Computed values

Task: estimate the G0W0+BSE result for Mg$_{2}$GeO$_{4}$ in Fd$\bar{3}$m, #227 (uniaxially strained by +3% along [001], zero transverse strain).
Answer: BSE refractive index at 589 nm 1.772
As measured, unstrained Mg2GeO4 (spinel, Fd-3m) has a refractive index of 1.768 (at 589 nm).